Computed values

compound	symmetry	method	result
tetragonal Pt12In3Sb	P4/mmm, tetragonal	DFT (r2SCAN)	worst-axis ρ_0λ 40.6 ×10⁻¹⁶ Ω m²
tetragonal Ba2Au4Ga3Si	P-4m2, tetragonal	DFT (r2SCAN)	G 22.6 GPa; Young's modulus (Y) 61.1 GPa; Poisson ratio (ν) 0.35; crystallographic density D_x 9.59 g/cm3; bulk modulus −V(∂P/∂V) 69.1 GPa; elastic anisotropy index Aᵁ 0.81
triclinic C20H14ClNO2	P-1, triclinic	hybrid DFT (HSE06)	computed direct band gap 2.99 eV; bandgap calculated with spin–orbit coupling (SOC) 2.99 eV
tetragonal CrCo3Ir12	P4/mmm, tetragonal	r²SCAN + SOC	MAE density -9.71 MJ/m³; magneto-crystalline anisotropy energy E_MCA -3.3 meV per magnetic atom; total spin magnetisation (μ₀M_spin) 0.08 T
GaSn2	C2/m	DFT (r2SCAN)	Ga 4s PDOS per atom integrated over occupied states 1.4; occupied Ga 4s band centre relative to E_F -5.48 eV; Ga 4p PDOS per atom integrated over occupied states 1.8; occupied Ga 4p band centre relative to E_F -4.17 eV; Sn 5s PDOS per atom integrated over occupied states 1.6; occupied Sn 5s band centre relative to E_F -6.56 eV
YGeSb	Cmcm	DFT (r2SCAN)	avg. Bader vol. (Y) 16.5 Å³; avg. Bader vol. (Ge) 27.1 Å³; avg. Bader vol. (Sb) 28.9 Å³
tetragonal Sc5IrAg4	P4/mmm, tetragonal	DFT (r2SCAN)	ħω_p (intraband, unscreened) 4.92 eV; minimum unscreened plasma energy over polarizations 4.32 eV; first (lowest) plasmon energy 11.45 eV; plasmonic quality factor −ε_1/ε_2 at 633 nm 0.39; solar-weighted absorptance of an optically thick sample 41 %; luminous transmittance of a 10 nm thick film 52 %
o-silicon monophosphide	-	r²SCAN+rVV10	bulk modulus divided by modulus of rigidity 1.42; compressional wave velocity 5.41 km s⁻¹; transverse acoustic velocity 3.26 km s⁻¹; average speed of sound 3.60 km s⁻¹; θ_Debye 390 K; κ_L,min 0.88 W m⁻¹ K⁻¹
Pb3EuCl8	R-3m	r²SCAN+rVV10	saturation magnetization 0.23 T; spin polarization at the Fermi level 76 %
orthorhombic PbHfS3	Pnma, orthorhombic	hybrid DFT (HSE06)	computed band gap E_g 2.16 eV
orthorhombic CaAg5Zn2	Immm, orthorhombic	DFT (r2SCAN)	enthalpy of formation -0.10 eV atom⁻¹
hexagonal GdV6Sn6	P6/mmm, hexagonal	DFT (r2SCAN)	DOS(E_F) 0.45 per eV per atom